intermetallic RuRhCoAl3 (P3m1), substitutional cadmium impurity at the aluminum site (next to 6 Al, 3 Co, 2 Rh and 3 Ru), 1-in-18 replacement | PET-OMat-S (machine-learned potential) | energy of substitution: 2.81 eV
W2P3 (tungsten phosphide) (C2/m), substitutional sulfur impurity at the phosphorus site (site 1 of 3), 1-in-18 replacement | HSE06 hybrid DFT | energy of substitution: -0.24 eV
intermetallic Ba2ZnSn (P21/m), substitutional germanium impurity at the tin site, 1-in-8 replacement | HSE06 hybrid DFT (remark: doubtful: it includes the strain energy of another functional's geometry) | energy of substitution: 0.39 eV
indium (P63/m), substitutional lead (8-fold site), 1-in-24 replacement | PET-OMat-S (machine-learned potential) (remark: doubtful: the cells may differ in a second way, such as a distortion that only some of them made, so their differences needn't come from the stated change) | energy of substitution: -0.10 eV
As5Ga6InP2 (Imm2), substitutional germanium impurity at the gallium site (site 5 of 6), 1-in-12 replacement | PET-OMat-S (machine-learned potential) | energy of substitution: 1.13 eV
Cd7ZnS8 (Amm2), In substituting for Cd (site 2 of 5), 1 in 14 | SOGGA (remark: doubtful: it includes the strain energy of another functional's geometry) | energy of substitution: 0.79 eV
spinel ZnGa2O4 (Fd-3m), Ni substituting for Zn, 1 in 4 | r²SCAN+rVV10 (remark: doubtful: the run may have ended in a false, metastable or unconverged electronic or spin state) | energy of substitution: 2.34 eV
Ti4Ir7Si6 (titanium iridium silicide) (Im-3m), substitutional niobium impurity at the titanium site, 1-in-8 replacement | optPBE-vdW (remark: doubtful: it includes the strain energy of another functional's geometry) | energy of substitution: 1.15 eV
intermetallic VCr2Mn3 (P4/mmm), substitutional tungsten impurity at the chromium site, 1-in-8 replacement | MACE-MPA-0 (machine-learned potential) | energy of substitution: 0.13 eV
intermetallic Sc3Cu4Sn2 (P31m), substitutional iron impurity at the copper site (9-fold site), 1-in-12 replacement | r²SCAN+rVV10 | energy of substitution: 1.14 eV
Ba2Cd2Sb3 (barium cadmium antimonide) (C2/m), substitutional indium impurity at the cadmium site (site 1 of 2), 1-in-8 replacement | DFT (PBEsol) (remark: doubtful: it relaxed to a cell whose proportions differ from the given one's by over 8%) | energy of substitution: 0.35 eV
BaSi4O9 (P-6c2), W substituting for Si (4-fold site), 1 in 8 | OFR2 (remark: doubtful: it includes the strain energy of another functional's geometry) | energy of substitution: 4.96 eV
intermetallic HfPd9Zn2 (P4/mmm), substitutional silver impurity at the palladium site (site 2 of 4), 1-in-36 replacement | HSE06 hybrid DFT (remark: doubtful: it includes the strain energy of another functional's geometry) | energy of substitution: 0.03 eV
Hf2Ta4C5 (hafnium tantalum carbide) (C2/m), substitutional boron impurity at the carbon site (next to 6 Hf), 1-in-15 replacement | BEEF-vdW (remark: doubtful: it includes the strain energy of another functional's geometry) | energy of substitution: 0.69 eV
Ga2NP (Cm), substitutional silicon impurity at the gallium site (site 1 of 6), 1-in-12 replacement | DFT (PBEsol) | energy of substitution: 0.33 eV
Sn4Ge4S3Se5 (Pm), Sb substituting for Se (site 4 of 5), 1 in 10 | r2SCAN meta-GGA (remark: doubtful: it includes the strain energy of another functional's geometry) | energy of substitution: 1.85 eV
Hf2S4Se2Zr (P1), substitutional titanium impurity at the zirconium site, 1-in-4 replacement | HSE06+D3(BJ) | energy of substitution: 0.98 eV
B2Li2S5 (Cmcm), substitutional carbon impurity at the boron site, 1-in-8 replacement | r2SCAN meta-GGA | energy of substitution: 3.32 eV
GeLa8Se7 (I4/mmm), substitutional sulfur impurity at the selenium site (site 2 of 2), 1-in-14 replacement | r²SCAN+rVV10 | energy of substitution: -0.41 eV
C8MoSi7 (I-4m2), substitutional germanium impurity at the silicon site (site 1 of 2), 1-in-14 replacement | DFT-LDA (remark: doubtful: it includes the strain energy of another functional's geometry) | energy of substitution: 1.24 eV
AuSbSe3Sr (P21/m), substitutional sodium impurity at the strontium site, 1-in-4 replacement | DFT (PBEsol) | energy of substitution: 2.37 eV
beta-diniobium carbide, substitutional arsenic impurity at the niobium site, 1-in-18 replacement | rev-vdW-DF2 (remark: doubtful: it includes the strain energy of another functional's geometry) | energy of substitution: 3.49 eV
Zr5TaN6 (zirconium tantalum nitride) (Pm), substitutional sulfur impurity at the nitrogen site (next to 1 Ta and 5 Zr), 1-in-12 replacement | WC (remark: doubtful: it includes the strain energy of another functional's geometry) | energy of substitution: 2.72 eV
intermetallic YScPd (P31m), substitutional indium impurity at the scandium site, 1-in-9 replacement | r2SCAN meta-GGA | energy of substitution: -0.94 eV
intermetallic V7Ru (Im-3m), substitutional manganese impurity at the vanadium site (next to 8 V), 1-in-28 replacement | DFT (PBEsol) | energy of substitution: -0.62 eV
B2 NiAl (Pm-3m), Nb substituting for Ni, 1 in 16 | vdW-DF-cx (remark: doubtful: it includes the strain energy of another functional's geometry) | energy of substitution: 2.33 eV
scheelite-type yttrium orthovanadate (I41/a), substitutional erbium impurity at the yttrium site, 1-in-8 replacement | DFT (PBEsol) | energy of substitution: 0.75 eV
Al2As3Ga4P3 (Pm), substitutional lead impurity at the aluminum site (next to 2 As and 2 P), 1-in-4 replacement | DFT-LDA (remark: doubtful: it includes the strain energy of another functional's geometry) | energy of substitution: 2.27 eV
YInAl4N6 (yttrium indium aluminum nitride) (Cm), substitutional germanium impurity at the aluminum site (site 1 of 2), 1-in-12 replacement | DFT (PBEsol) | energy of substitution: 3.53 eV
CsLiHgSe2 (cesium lithium mercury selenide) (I-4m2), substitutional cobalt impurity at the lithium site, 1-in-5 replacement | DFT-LDA (remark: doubtful: it includes the strain energy of another functional's geometry) | energy of substitution: 4.08 eV
As3Ga6N2P (P1), substitutional carbon impurity at the nitrogen site (site 2 of 2), 1-in-4 replacement | MACE-MPA-0 (machine-learned potential) | energy of substitution: 1.61 eV
ZrNb3CN3 (P3m1), O substituting for N (site 1 of 3), 1 in 12 | HSE06 hybrid DFT | energy of substitution: -1.29 eV